Simulation summary

Within r²SCAN on r²SCAN+rVV10 geometries, a surface Ru atom (bonded to 3 H and 9 Ru, and to C of the adsorbate; 0.7 Å above the adsorbate-free surface's top heavy atom) beside intact adsorbed 1,3-dimethylimidazol-2-ylidene on Ru(0001), with a full layer of H in fcc hollows (coverage 0.99 per nm²) (remark: at best metastable, as a reacted form is lower) is found to have a Bader charge of Ru (ground state) of 0.35 e and a Bader charge of Ru (with the core hole, counting its charge) of 0.02 e.